DFT results

clean Si(100)-p(2×2) with buckled dimers, one impact of a neutral 35 eV Ar atom, incidence 0° from the normal, target 0.1 Å from the centre of the widest open gap between the top atoms, straight path 2.00 Å from Si located 1.4 Å below the top and 0.10 Å from Si located 2.7 Å below the top, T_slab = 0 K
functional: r2SCAN molecular dynamics
remark: the slab is thin for this impact; one trajectory, not a mean
kinetic energy of the atoms that stay (at the run's end, after 702 fs): 2.35 eV
gain in potential energy (at the run's end, after 702 fs): 10.10 eV
energy carried off by the damping that stands for the surrounding solid (at the run's end, after 702 fs): 11.89 eV

bare Mo(110), one impact of a neutral 50 eV Ar atom, incident along the normal, on a line that passes 1.56 Å from Mo at the top and 1.68 Å from Mo at the top, slab at 0 K
functional: r2SCAN molecular dynamics
remark: one trajectory, not a mean
kinetic energy of the atoms that stay (at the run's end, after 645 fs): 7.94 eV
gain in potential energy (at the run's end, after 645 fs): 13.06 eV
energy carried off by the damping that stands for the surrounding solid (at the run's end, after 645 fs): 22.69 eV

Cl-covered GaN(0001), θ = 0.75 per top Ga atom, one impact of a neutral 15 eV Ar atom, 0° incidence, line of flight 1.42 Å from Cl located 1.8 Å above the top and 0.16 Å from Ga located 0.1 Å under the top, surface temperature 0 K
functional: r2SCAN molecular dynamics
remark: one trajectory, not a mean
kinetic energy of the atoms that stay (at the run's end, after 338 fs): 4.47 eV
gain in potential energy (at the run's end, after 338 fs): 5.15 eV
energy carried off by the damping that stands for the surrounding solid (at the run's end, after 338 fs): 3.26 eV